Calculated properties

r2SCAN+rVV10 run on CuGeMg4Pd3Sb3 [R3m] finished: shear elastic modulus = 36 GPa, modulus of elasticity = 95 GPa
optB86b-vdW run on HfS2 [P63/mmc] finished: net magnetization = 0.00 μB per atom
AMSET without the carriers' screening of phonons (r2SCAN's bands fitted to HSE06's, with spin-orbit coupling) run on As2Sr2Zn [Ibam], temperature: 600, bands: hse06, carriers: holes, doping: 19 finished: AMSET-predicted Seebeck coefficient α at nh = 10¹⁹ cm⁻³ and T = 600 K = 361 μV K⁻¹, peak thermoelectric power factor (PF) for holes calculated with AMSET at 600 K = 6.4 μW/(cm K²), doping-optimised p-type AMSET power factor along the most favourable axis at 600 K = 9.3 μW/(cm K²), best-to-worst-axis S²σ ratio at 600 K from AMSET, at the hole concentration that maximises the best-axis S²σ = 3.3, ZT_max (p-type, T = 600 K, κph assumed) = 0.30
Boltzmann equation in PET-MAD, on a structure that the potential relaxed and DFT didn't run on GeO4Si [I-4], temperature: 300 finished: Tr(κL)/3 at 300 K (BTE, ML interatomic potential) = 14.04 W/(m·K), phonon thermal conductivity in the direction of highest conductivity at 300 K from Boltzmann transport calculations with an ML potential = 15.64 W/(m·K), lowest directional lattice thermal conductivity at 300 K from the Boltzmann transport equation with a machine-learning interatomic potential = 10.84 W/(m·K), κL anisotropy (max/min) at 300 K from the phonon BTE with an ML potential = 1.44, Tr(κL)/3 of the isotope-pure crystal at 300 K from the phonon Boltzmann equation with an ML interatomic potential = 14.19 W/(m·K), average phonon linewidth as a percentage of frequency at 300 K from a BTE calculation with a machine learning potential (MLP) = 1.70 %